| Crystal | Space group | System | Method | Computed bandgap [eV] | experiment |
|---|---|---|---|---|---|
| ordered NaBeAs0.5P0.5 | No. 51 | - | HSEsol | 2.00 | - |
| Al1 Li2 O4 Y1 | No. 121 | - | HSE06 hybrid DFT | 6.91 | - |
| Al2 C3 N6 | No. 12 | - | HSE06 hybrid DFT | 3.94 | - |
| NiCrBO4 | Pnma | - | r2SCAN meta-GGA | 2.72 | - |
| sodium metaantimonite (NaSbO2) | No. 15 | - | DFT (PBE) | 1.53 | - |
| Bi3 Lu1 O4 Se2 | No. 38 | - | an optimally tuned hybrid with spin-orbit coupling | 1.71 | - |
| ζ-Fe2N-type tungsten hemicarbide | - | - | r2SCAN meta-GGA | 0.00 | band gap 0 eV (orthorhombic, metallic, no gap) |
| HfTiBi | I4/mmm | - | HSE06 hybrid DFT | 0.00 | - |
| Li2 Mn2 Te8 Y3 | No. 164 | - | DFT (PBE) | 0.00 | - |
| AuBrF | Ibam | - | r2SCAN+rVV10 | 1.43 | - |
| Au1 Cl1 Hg1 S1 | No. 11 | - | HSE06 hybrid DFT | 3.31 | - |
| Ni1 P1 Zr2 | No. 11 | - | HSE06 hybrid DFT | 0.00 | - |
| Mg2 Se4 Si1 | No. 62 | - | HSEsol | 3.01 | - |
| Mg7Bi5 | R3m | - | r2SCAN+rVV10 | 0.00 | - |
| K2CuAgC4 | P42/mnm | - | HSE06 hybrid DFT | 3.29 | - |
| ordered K2.5Na0.5P | No. 187 | - | HSE06 hybrid DFT | 0.75 | - |
| anhydrous lithium hydroxide (LiOH) | No. 129 | - | HSE06 hybrid DFT | 5.82 | - |
| Ba2YBiO6 | C2/m | - | HSE06 hybrid DFT | 3.74 | - |
| Pd1 S1 Se1 | No. 14 | - | HSE06 hybrid DFT | 1.38 | Pd1 S1 Se1 (PdS2 type): band gap 0.65 eV |
| caesium metagermanate (Cs2GeO3) | No. 36 | - | DFT (PBE) | 2.77 | - |
| CuTaS2 | Pnma | - | r2SCAN meta-GGA | 0.00 | - |
| Al1 Si1 Te3 | No. 162 | - | HSE06 hybrid DFT | 1.79 | - |
| Co3 Mg2 Si1 | No. 166 | - | r2SCAN meta-GGA | 0.00 | - |
| trisodium phosphide (Na3P) | No. 225 | - | HSE06 hybrid DFT | 1.35 | - |
| NaVS2 | Cm | - | HSE06 hybrid DFT | 1.70 | - |
| caesium lead bromide (CsPbBr3) | No. 186 | - | HSEsol | 3.71 | - |
| MoIr2Zn | P-6m2 | no spin | DFT (PBE) | 0.00 | - |
| Be1 Pa1 Si1 | No. 194 | - | r2SCAN meta-GGA | 0.00 | - |
| Hf6 Lu2 O15 | No. 1 | - | r2SCANh | 5.95 | - |
| Al1 H6 La1 | No. 166 | - | DD-r2SCANH with spin-orbit coupling | 4.01 | - |
| Al2 Cu1 N4 P1 | No. 62 | - | HSE06 hybrid DFT | 3.65 | - |
| KTlI2 | R-3m | - | HSE06 hybrid DFT | 3.80 | - |